First-principles data

r2SCAN run on Pt5Ga3 [Cmmm], (010) surface, ending in Pt3Ga over Ga finished: vacuum work function = 4.87 eV